First-principles data

| formula | space group | theory | calculated minimum direct band gap [eV] |
|---|---|---|---|
| AlAsO₄ | P2/c, no. 13 | HSE06 | 4.68 |